| Compound | Case | Theory | Remark | Result |
|---|---|---|---|---|
| α-cristobalite SiO2(101) with 4.9 single silanols per nm² | surface O atom (bonded to H and Si, and to Hf of the adsorbate; 0.1 Å above the adsorbate-free surface's top heavy atom; one of 2 alike) beside intact adsorbed HfF4, coverage 0.61 per nm² | HSE06 ΔSCF on r2SCAN+rVV10 geometries | its lab check passed, but had no case like this | core-level O 1s binding energy (from the vacuum level of the adsorbate-free surface, calibrated to one measured line) 539.70 eV; core-level O 1s binding-energy shift (relative to the substrate's own line) 1.75 eV |
| fluorinated α-Al2O3(0001) (15.3 bridging F/nm²) | - | PBEsol ΔSCF on r2SCAN+rVV10 geometries | its lab check passed, but had no case like this | core-level O 1s binding energy (interior line, about 3 Å deep, from the vacuum level, calibrated to one measured line) 538.22 eV |
| surface-hydroxylated m-HfO2(-111) (2.3 OH_t and 2.3 OH_br per nm²) | O atom (bonded to C, and to Hf of the surface) of intact adsorbed acetic acid, coverage 0.76 per nm² | HSE06 ΔSCF on r2SCAN+rVV10 geometries | its lab check passed, but had no case like this; at best metastable, as a reacted form is lower | core-level O 1s binding energy (from the vacuum level of the adsorbate-free surface, calibrated to one measured line) 537.42 eV; core-level O 1s binding-energy shift (relative to the substrate's own line) 2.22 eV |
| InGaZnO4 (amorphous, 6.9 surface OH per nm²) | surface O atom (bonded to Ga and In, and to Ga of the adsorbate; 0.4 Å below the adsorbate-free surface's top heavy atom) beside the adsorbed product of the step O-GaEt2* + H2O → O-GaEt(OH)* + C2H6 (earlier: GaEt3 binds at O-H and loses Et as C2H6), coverage 0.86 per nm² | HSE06 ΔSCF on r2SCAN+rVV10 geometries | its lab check passed, but had no case like this; one small patch, and a learned potential made the glass; the surface is metastable, as it has a lower form; the product may have lower forms | core-level O 1s binding energy (from the vacuum level of the adsorbate-free surface, calibrated to one measured line) 534.99 eV; core-level O 1s binding-energy shift (relative to the substrate's own line) 0.46 eV |